At the HSE06 level, Pb6CdSnSe8 (space group P2/m, no. 10) (uniaxial strain ∥ [100]: -1.5%) shows a volume of 28.1 Å³ per atom.

According to r2SCAN, MgNiO2 (space group Pmmm, no. 47) has a magnetic moment of 0.00 μB per atom.

At the r2SCAN+rVV10 level, IrI3 (space group R-3, no. 148) shows a volume of 32.8 Å³ per atom.

At the vdW-DF-cx level, CdCN2 (space group R-3m) (-1.6% biaxial strain in the (0001) plane) shows an energy relative to the unstrained cell of 2.882 meV/atom and a mean in-plane stress, positive in tension of -2.197 GPa.

According to TM, Mo4GaGeC2 (space group P-6m2) (-1.5% uniaxial strain along [0001]) has a density of states within about 0.2 eV of the Fermi level of 0.531 states/eV per atom.

At the PBEsol level, Li2BaSiO4 (space group I-42m, no. 121) (in the Li2BaGeO4 lattice) shows a bulk modulus of 71 GPa.

At the HSE06 level, Cs3RbPd2H4 (space group Amm2, no. 38) shows a theoretical smallest direct gap of 1.900 eV.

At the PBEsol level, BaSeCl (space group Immm, no. 71) shows an electron effective mass of 0.33 electron masses.

According to PET-OMAD-S (machine-learned potential), Hf2Ti2In (space group Pmmm, no. 47) has a volume of 19.5 Å³ per atom.

At the r2SCAN level, ZnCdSb8 (space group P-1) (remark: doubtful) shows a density of states within about 0.2 eV of the Fermi level of 0.241 states/eV per atom.

According to r2SCAN, TiNiSi3 (space group Cmmm, no. 65) has a density of states within about 0.2 eV of the Fermi level of 0.262 states/eV per atom.

At the PBEsol+DMFT level, CoCu2AuIn2 (space group P-4m2, no. 115) shows a theoretical band gap of 0.00 eV.

According to PBEsol, InB5AsSb5 (space group P3m1, no. 156) has a density of states within about 0.4 eV of the Fermi level of 0.112 states/eV per atom.

At the HSE06 level, Ir2PbGa2 (space group P6_3/mmc, no. 194) shows a lowest optical phonon at the zone centre (negative if imaginary) of 56.18 cm⁻¹.

At the HSE06+D3(BJ) level, HfTaSnSe6 (space group Cm, no. 8) shows a density of states within about 0.2 eV of the Fermi level of 0.160 states/eV per atom.

At the HSE06+BSE level, MgGe2O5 (space group Cmcm, no. 63) shows a refractive index at 589 nm with excitons of 1.920.